DFT results

isolated W adatom on Cu(100) with 0.25 ML of W substituted into the surface layer by RPBE (remark: the same calculation in r2SCAN+rVV10 missed its lab check on metal adatoms; the adatom is metastable, as it's lower once it enters or rearranges the surface; the adatom is partly embedded, or the surface buckles under it; the added element's arrangement is assumed) => adatom adsorption energy, E_ads = E(slab+atom) − E(slab) − E(atom) -6.200 eV
tetragonal InAlP2 (indium aluminum phosphide) (P-4m2), arsenic atom occupying an indium lattice site (As_In) by r²SCAN with HSE06 band edges (remark: a charge may not be stable) => lowest stable charge state q -2 e
gaseous Ir(HCOO)Cl2 by ωB97M-V//ωB97X-D3(BJ) (remark: the singlet is spin-contaminated, so the true gap may be twice this; strong spin-orbit coupling is left out) => relative energy of the singlet (triplet taken as zero) 29.8 kJ mol⁻¹
clean GaN(10-10), ordered monolayer of the thiol C10H5F17S (R-SH → RS* + H*, R = 1H,1H,2H,2H-perfluorodecyl, H* on a surface anion), 2.03 molecules per nm², 1 per cell by rev-vdW-DF2 (remark: this kind of calculation missed its lab check; such tilts were far too large) => polar angle of the tail axis measured from the substrate normal 63 degrees
cubic yttrium oxide (Ia-3), germanium-oxygen pair (Ge_Y–O_i), charge +2, spin 1/2, on the Y site with 6 O at a mean 2.28 Å, about C1 symmetry, nucleus: O with 1 O at 1.44 Å, 1 Ge at 1.92 Å and 2 Y at 2.54 to 2.68 Å, part of the defect, 2.58 Å from the atom with the most spin by DD-PBE0 on HSE06 geometries => ¹⁷O isotropic hyperfine coupling constant -16.0 MHz, uniaxial hyperfine constant b of the oxygen-17 nucleus (A∥ = a + 2b) -12.0 MHz, electric quadrupole interaction constant eQV_zz/h of O-17 -16.8 MHz, Voronoi spin population of the atom 0.061 electrons
pristine NiAl(110), F atom (bonded to Al of the surface) of reacted hexafluorobutadiene (split into 2 × F (on Al) and C4F4 (on Al and Ni)), coverage 1.08 per nm² by PBEsol ΔSCF on r²SCAN+rVV10 geometries (remark: not checked against measurements; other products may be lower) => EB(F 1s) plus adsorbate-free surface work function, minus EB of F bonded to C in gaseous C4F6 (F–C 1.31 Å) -6.58 eV
F-terminated Si(100)-(2×1) (one F per dimer atom), O atom (in C6H15O3Si; bonded to C and Si; one of 3 alike) of reacted Si(OEt)4 (split into C6H15FO3Si (with F from the slab, with no bond to the surface) and C2H5O (on Si)), coverage 0.85 per nm² by PBEsol ΔSCF on r²SCAN+rVV10 geometries (remark: not checked against measurements; other products may be lower) => shift in oxygen 1s binding energy from that of oxygen bonded to carbon and silicon in tetraethoxysilane vapour 0.03 eV
substitutional Na on the Ta site in amorphous Ta50N32O18, mean over sites by PBEsol on r²SCAN geometries (remark: not checked against measurements; a learned potential made the glass; only 2 sites gave a value; sites were chosen for an easy hop of the host's atom) => impurity–vacancy binding energy with a neighboring V_Ta (positive values mean attraction) -0.01 eV, vacancy-hop activation energy relative to Ta self-diffusion (migration barrier difference minus binding energy) -1.59 eV
bare monoclinic HfO2(-111) slab, one impact of a neutral 50 eV Ar atom, incident at 30° from the normal, on a line that passes 0.55 Å from Hf 1.2 Å below the top and 1.68 Å from O 0.6 Å below the top, slab at 0 K, depths below the host's highest atom, negative above it by r²SCAN molecular dynamics (remark: one trajectory, not a mean) => instantaneous depth of the bombarding particle 0.8 fs into the trajectory -2.73 angstrom, instantaneous depth of the bombarding particle 5 fs into the trajectory -2.16 angstrom, instantaneous depth of the bombarding particle 9.2 fs into the trajectory -1.60 angstrom, instantaneous depth of the bombarding particle 13.4 fs into the trajectory -1.04 angstrom, instantaneous depth of the bombarding particle 17.7 fs into the trajectory -0.49 angstrom, instantaneous depth of the bombarding particle 22.9 fs into the trajectory -0.05 angstrom
wurtzite AlN with As on 2.08% of the anion sites, stress-free, Al48N47As cell, lowest unconstrained path found for polarization reversal in 48 formula units by r²SCAN (remark: not checked against measurements) => energy barrier for polarization reversal 84.8 meV per formula unit
a-SiO2 terminated by OH at an areal density of 4.1 nm⁻², band of the Si-O stretch of OH bonded to Hf and Si (one mode per cell) at the reacting site before the step O-H* + O-HfI3* → (O)2HfI2* + HI (earlier: HfI4 binds at O-H and loses I as HI), 1.5 nm² cell by r²SCAN+rVV10 (remark: one small patch, and a learned potential made the glass) => mean bond distance of the stretching bonds 1.659 angstrom, longitudinal Cartesian force constant between the bonded atoms 20.7 eV/Å²
pristine Ir(111), C atom (in C10H9Co2O4; bonded to 3 H and C; one of 3 alike) of reacted dicobalt hexacarbonyl tert-butylacetylene (split into C10H9Co2O4 (on Ir), 2 × CO (on Ir) and H (on Ir)), coverage 0.63 per nm² by PBEsol ΔSCF on r²SCAN+rVV10 geometries (remark: its lab check passed, but had no case like this; other products may be lower; a charge-transfer final state, so the main line may lie higher) => C 1s binding energy (referenced to the Fermi level, calibrated to one measured line) 283.57 eV